First-principles data

ScIrCu6 in Fm-3m / PBEsol / density of electronic states g(E) within roughly 0.2 eV on either side of the Fermi level: 0.488 states/eV per atom / arithmetic mean of the Voigt and Reuss shear moduli: 44.55 GPa / Hill Young's modulus E$_H$: 122.9 GPa / elastic constant C$_{11}$: 188.0 GPa / elastic constant C$_{12}$: 160.5 GPa / elastic constant C$_{44}$: 92.50 GPa
rhombohedral Ga$_2$PAs in R$\bar{3}$m / PBEsol (remark: without LO-TO splitting) / highest phonon wavenumber at q = 0 (without LO–TO splitting): 371 cm-1
RuCu8 in I4/mmm / GFN1-xTB (tight binding) / elastic constant C$_{44}$: 36.15 GPa / Poisson's ratio (Hill): 0.378 / polycrystalline P-wave velocity: 3.625 km/s / polycrystalline transverse sound velocity: 1.607 km/s / Debye characteristic temperature from elastic data: 224.1 K
Cd2OTe in I-42d, +3% biaxial strain in the (001) plane / HSE06 / cell volume per atom: 24.0 Å^3/atom
tetragonal LaCoAl$_5$ in P4/mmm, P = 6 GPa / PBEsol+DMFT / calculated bandgap energy: 0.00 eV
CdHgZnSe3 in Pmm2 / Stillinger-Weber (force field) / cell volume per atom: 26.1 Å^3/atom
tetragonal CuAgB$_2$S$_4$ in I$\bar{4}$, +2.4% biaxial strain in (100), no Poisson relaxation / r2SCANh / calculated smallest direct gap: 3.034 eV / energy relative to the unstrained structure: 12.44 meV/atom / average in-plane normal stress (+ tensile, − compressive): 5.212 GPa
trigonal HgZn$_5$S$_5$Se in P3m1 / PBEsol+D3 / harmonic average of the effective mass of holes over crystal directions: 0.398 m_e
BaAg3Ga in I4mm / LDA (VWN) / density of electronic states g(E) within roughly 0.2 eV on either side of the Fermi level: 0.513 states/eV per atom
FeSi in Pm-3m, -1% biaxial strain in the (110) plane / LDA / average Fermi velocity: 1.784 10⁵ m/s / energy relative to the unstrained structure: 3.022 meV/atom / average in-plane normal stress (+ tensile, − compressive): -4.840 GPa
rhombohedral Al$_4$BSb$_5$ in R3m / optB88-vdW / E$_f$: -0.01 eV atom⁻¹
tetragonal Cu$_2$Al in I4/mmm, at the lattice parameters of Au$_2$Al / vdW-DF3-opt2 (remark: without LO-TO splitting) / highest phonon wavenumber at q = 0 (without LO–TO splitting): 138 cm-1
rhombohedral In$_3$AlAs$_3$Sb in R3m / HISS / calculated bandgap energy: 0.41 eV
tetragonal SrCaF$_4$ in P4/mmm / r2SCAN / cell volume per atom: 14.9 Å^3/atom
TiO in P-62m, -2.4% biaxial strain in the (10-10) plane / PET-MAD-S 1.6 (machine-learned potential) / energy relative to the unstrained structure: 18.00 meV/atom / average in-plane normal stress (+ tensile, − compressive): -11.96 GPa
tetragonal PtAgCu in I4mm, at the lattice parameters of AuAgCu / PBEsol / in-plane ρλ product: 7.933 10⁻¹⁶ Ω m² / out-of-plane (c-axis) ρλ product: 12.71 10⁻¹⁶ Ω m²